Simulation summary

According to DFT-r2SCAN, Y2Ni3CuGe4 (P-4m2, No. 115) has a volume of 15.9 Å³ per atom.
According to r2SCAN+U, Rb2MnVF6 (Fm-3m, No. 225) has a volume of 14.9 Å³ per atom.
According to DFT-r2SCAN, MgPd3Sn3 (R-3, No. 148) has a volume of 20.6 Å³ per atom.
According to DFT-r2SCAN, Sc3Nb (I4/mmm) has a volume of 22.2 Å³ per atom.